Computed values

formula  space group  case  theory  average distance from Te to its 5 nearest neighbors [Å]  average distance from Se to its 5 nearest neighbors [Å]
Cu3TeSe  Pm  2 + 2 superlattice  PBEsol  2.635  2.501